With GGA-PBEsol, we obtain for the open [1-100] step on the (0001) surface of Ru (P6_3/mmc) (stepped (11-28) face without reconstruction, monolayer steps, 5.4 Å terrace width, two alternating step edges averaged) a relaxation-induced lowering of the step energy E_step per repeat unit along the edge of 187 meV, a total coordination deficit per step period relative to the terraces (r_cut = 3.15 Å) of 4, a periodicity L along the step direction of 4.65 Å and a height difference between adjacent terraces of 2.12 Å.
With GGA-PBEsol, we obtain for the step running along the [1-10] direction on the (110) facet of WSi2 (C11b structure, unreconstructed, one layer high, from the vicinal (2 2 -1) surface with terraces 15.6 Å wide, third lowest-energy edge termination in PBEsol at midway chemical potentials, whose least coordinated atom is W with 5 neighbours, with 1 fewer Si atom per period than the crystal and its terraces would have) a relaxation-induced lowering of the step energy E_step per repeat unit along the edge of 232 meV, a total coordination deficit per step period relative to the terraces (r_cut = 3.13 Å) of 4, a periodicity L along the step direction of 4.53 Å and a height difference between adjacent terraces of 2.27 Å.
Calculations on a step running parallel to [011] on Al-terminated (100) terraces of AlRu (Pm-3m) (most stable PBEsol step-edge termination at mid-range chemical potentials (least coordinated atom: Al, CN 6), stoichiometric, without reconstruction, 1 layer high, derived from the (5 -1 1) vicinal face with 10.5 Å terraces) with GGA-PBEsol yield a relaxation-induced lowering of the step energy E_step per repeat unit along the edge of -152 meV, a total coordination deficit per step period relative to the terraces (r_cut = 3.09 Å) of 6, a periodicity L along the step direction of 4.21 Å and a height difference between adjacent terraces of 2.98 Å.
With GGA-PBEsol, we obtain for the step running along the [010] direction on the (100) facet of Cu (Fm-3m) (one atomic layer in height, derived from (401) without reconstruction, steps separated by terraces of width 7.1 Å) a relaxation-induced lowering of the step energy E_step per repeat unit along the edge of 53 meV, a total coordination deficit per step period relative to the terraces (r_cut = 3.03 Å) of 2, a periodicity L along the step direction of 3.57 Å and a height difference between adjacent terraces of 1.78 Å.